DFT results

[DFT (PBEsol)] YbAl2 (Fd-3m), Ni substituting for Al, 1 in 16: substitution energy = -0.12 eV
[OFR2] Sr2PdCuAs2 (P-6m2), La-on-Sr substitution, 1 out of 8 (remark: doubtful: it includes the strain energy of another functional's geometry): substitution energy = -0.77 eV
[HSE06 hybrid DFT] ZnBF5 (C2/c), Au-on-Zn substitution, 1 out of 4: substitution energy = 5.06 eV
[DFT (PBEsol)] trititanium aluminide (P6_3/mmc), As-on-Ti substitution, 1 out of 18: substitution energy = -0.76 eV
[SCAN] ytterbium(II) bromide (Pbcn), La-on-Yb substitution, 1 out of 8 (remark: doubtful: it includes the strain energy of another functional's geometry): substitution energy = 2.10 eV
[r²SCAN+rVV10] Mo3S5Se (P3m1), Ta substituting for Mo (site 2 of 3), 1 in 12: substitution energy = -0.73 eV
[HSE06 hybrid DFT] Ti3Cu4 (I4/mmm), W substituting for Ti (10-fold site), 1 in 15: substitution energy = 2.04 eV
[HSE06 hybrid DFT] Tl2BiAsTe4 (P2/m), Si-on-As substitution, 1 out of 4: substitution energy = 0.64 eV
[r²SCAN+D3(BJ)-ATM] HfZr3S6Se2 (P2/m), Ta substituting for Zr (site 3 of 3), 1 in 6: substitution energy = 2.21 eV
[SevenNet-0 (machine-learned potential)] 8H-zinc sulfide, Mo-on-Zn substitution (site 2 of 4), 1 out of 24: substitution energy = 2.31 eV
[DFT (PBEsol)] anti-CdI2-type tantalum hemicarbide, Sc-on-Ta substitution, 1 out of 18: substitution energy = 0.59 eV
[r²SCAN+D3(BJ)-ATM] Pd3AgSe6 (R3), Te substituting for Se (site 1 of 2), 1 in 24: substitution energy = 0.06 eV